r2SCAN meta-GGA gives C self-interstitial at the C-core basal 90° Shockley partial in silicon carbide (P6$_3$mc) (4H polytype, Burgers vector 1/3⟨1-100⟩, line along ⟨11-20⟩, glide plane (0001), core structure: glide set, with the single-period reconstruction, one defect per 12.3 Å of line) (remark: this method missed its lab check in Si; may include the metastable core's own relaxation) a defect–dislocation interaction energy, attraction counted as positive, Fermi energy 0.51 eV above the valence band edge of 4.81 eV and a defect–dislocation interaction energy, attraction counted as positive, Fermi energy 2.07 eV above the valence band edge of 5.81 eV.

dielectric-dependent r2SCAN hybrid on r2SCAN geometries predicts that N_Si at the perfect screw dislocation in silicon (Fd$\bar{3}$m) (Burgers vector 1/2⟨110⟩, line along ⟨110⟩, core structure: glide set, reconstructed with a double period, one defect per 15.4 Å of line) (remark: the same calculation in r2SCAN missed its lab check; the clean core has a lower form, which was corrected for) has a defect–dislocation interaction energy at defect charge q = 0, with attraction counted as positive of 1.59 eV.